wurtzite AlN in P6$_{3}$mc, Re atom occupying an Al lattice site (ReAl), charge +3, spin 1/2, about Cs symmetry, nucleus: Al with 4 N at 1.84 to 2.06 Å, 3.12 Å from the atom with the most spin, mean of 2 alike by r2SCAN on HSE06 geometries => ²⁷Al C$_{Q}$ 16.5 MHz, net unpaired spin inside the atomic Voronoi polyhedron 0.003 electrons
zinc-blende SiC, B–Al defect pair (BC–AlSi), 3C polytype, charge -1, spin 1/2, about C3v symmetry, nucleus: Al with 3 C at 1.96 Å and 1 B at 2.13 Å, part of the defect, 2.13 Å from the atom with the most spin by r2SCAN on HSE06 geometries => ²⁷Al C$_{Q}$ 10.5 MHz, net unpaired spin inside the atomic Voronoi polyhedron 0.145 electrons
sapphire (Al$_{2}$O$_{3}$), La–Cl defect pair (LaAl–ClO), charge 0, spin 1/2, about C1 symmetry, nucleus: Al with 5 O at 1.79 to 1.95 Å and 1 Cl at 2.25 Å, 3.4 Å from the atom with the most spin by PBEsol on HSE06 geometries (remark: this charge is never the stable one; the sign means little, as η is near 1) => ²⁷Al C$_{Q}$ -3.21 MHz
hexagonal GeO$_{2}$, Si–Al defect pair (SiGe–AlGe), charge 0, spin 1/2, about C1 symmetry, nucleus: Al with 4 O at 1.70 to 1.87 Å, part of the defect, 1.87 Å from the atom with the most spin by DD-PBE0 on HSE06 geometries (remark: HSE06, which gave the structure, may spread the hole too far) => ²⁷Al C$_{Q}$ 16.4 MHz, net unpaired spin inside the atomic Voronoi polyhedron -0.010 electrons